Calculated properties

HgTe (P3221), (10-10) surface, 5.5 Å film by PBE => ionisation energy 4.33 eV; vs experimental value: HgTe (F-43m): ionisation energy = 5.5 eV (photoelectric threshold)
orthorhombic NbTaO5(1 0 0) surface (Pmn2_1, #31), t_film = 5.7 Å by PBEsol => ionisation energy 5.90 eV
Hf2SnS6, sheet by HSE06 => ionisation energy 7.12 eV
trigonal ordered In0.5Ga0.25Al0.25P(11-20) surface (P3m1, #156), t_film = 8.1 Å by PBE => ionisation energy 5.54 eV
fergusonite NbYO4(0 1 0) surface, t_film = 16.4 Å by PBE => ionisation energy 6.82 eV
monoclinic Si(1 1 0) surface (C2/m, #12), 10.2 Å thick hydrogen-passivated film by LDA => ionisation energy 4.83 eV
hexagonal SrKCO3F(11-20) surface (P-6m2, #187), t_film = 7.8 Å by r2SCAN+D3(BJ)-ATM => ionisation energy 5.68 eV
rocksalt AgCl(0 0 1) surface, t_film = 16.6 Å by r2SCAN => ionisation energy 5.72 eV; vs experimental value: AgCl (Fm-3m): ionisation energy = 7.55 eV (UPS)
BiSb3Se4Te2, sheet by LDA (remark: doubtful) => ionisation energy 5.73 eV
tetragonal Al2InPAs2(1 0 0) surface (I-4m2, #119), t_film = 8.1 Å by LDA => ionisation energy 5.36 eV
rhombohedral ordered In0.5Ga0.5Sb0.5As0.5(11-20) surface (R3m, #160), t_film = 6.5 Å by PBE+D3(BJ) => ionisation energy 4.72 eV
monoclinic ordered Hf0.5Ti0.5S2 (P2/m, #10), isolated sheet, 2-layer by LDA => ionisation energy 6.19 eV
tetragonal ordered In0.8Al0.2As(1 0 0) surface (I-4m2, #119), t_film = 6.4 Å by r2SCAN => ionisation energy 5.15 eV
Ge2Si3 (C2/m), (100) surface, 9.8 Å film, hydrogen-capped by PBEsol => ionisation energy 4.34 eV
orthorhombic SiO2(1 1 0) surface (C222_1, #20), t_film = 8.8 Å by HSE06@PBE => ionisation energy 8.34 eV; vs experimental value: SiO2 (amorphous): ionisation energy = 9.4 eV
SnSSe (P63mc), sheet, 1 layer by LDA (remark: doubtful) => ionisation energy 6.73 eV